formula  space group  theory  imaginary part of the interband dielectric function at 0.5 eV  imaginary part of the interband dielectric function at 0.75 eV  imaginary part of the interband dielectric function at 1 eV  imaginary part of the interband dielectric function at 1.25 eV  imaginary part of the interband dielectric function at 1.5 eV  imaginary part of the interband dielectric function at 2 eV
hexagonal ScSe  #187  r2SCAN  0.29  2.5  4.4  8.3  12  7.9